{"compound": "La3Rh2PtSn3", "space_group": "P-62m", "method": "SevenNet-0 (machine-learned potential)", "remark": "without LO-TO splitting", "ω_max(Γ) [cm⁻¹]": 159}
{"compound": "BaCu2In", "space_group": "R-3m", "method": "PET-OMat-S (machine-learned potential)", "remark": "without LO-TO splitting", "ω_max(Γ) [cm⁻¹]": 178}
{"compound": "ZnNbF6", "space_group": "P312", "method": "PBEsol", "remark": "without LO-TO splitting", "ω_max(Γ) [cm⁻¹]": 595}
{"compound": "BaSr3Pd", "space_group": "Cmc21", "method": "PBEsol", "remark": "without LO-TO splitting", "ω_max(Γ) [cm⁻¹]": 134}
{"compound": "Nb2In5", "space_group": "P4/mbm", "method": "PET-OMAD-S (machine-learned potential)", "remark": "without LO-TO splitting", "ω_max(Γ) [cm⁻¹]": 213}
{"compound": "Co6Ga5Al", "space_group": "Cmmm", "method": "PET-OMat-S (machine-learned potential)", "remark": "without LO-TO splitting", "ω_max(Γ) [cm⁻¹]": 321}
{"compound": "YZrGe", "space_group": "P4/nmm", "method": "PBEsol", "remark": "without LO-TO splitting", "ω_max(Γ) [cm⁻¹]": 234}
{"compound": "MgAg8Sn2", "space_group": "C2/m", "method": "SevenNet-l3i5 (machine-learned potential)", "remark": "without LO-TO splitting", "ω_max(Γ) [cm⁻¹]": 213}
{"compound": "VMoFe2", "space_group": "P4/mmm", "method": "r2SCAN", "remark": "without LO-TO splitting", "ω_max(Γ) [cm⁻¹]": 312}
{"compound": "NbV2C", "space_group": "Cmcm", "method": "PET-OMAD-S (machine-learned potential)", "remark": "without LO-TO splitting", "ω_max(Γ) [cm⁻¹]": 549}
{"compound": "Mg4Au5Al", "space_group": "P4/mmm", "method": "PBEsol", "remark": "without LO-TO splitting", "ω_max(Γ) [cm⁻¹]": 273}
{"compound": "ordered Mg0.2Hg0.4Zn0.4Te", "space_group": "I-4m2", "method": "PET-OMat-S (machine-learned potential)", "remark": "without LO-TO splitting", "ω_max(Γ) [cm⁻¹]": 267}